GW (G₀W₀@PBE) predicts that ScInN2 (P3m1) has a calculated smallest direct gap of 2.160 eV.
PBEsol gives ZrSi3C2Ge2 (Amm2) an average DOS within approximately ±0.2 eV of the Fermi level of 0.240 states/eV per atom.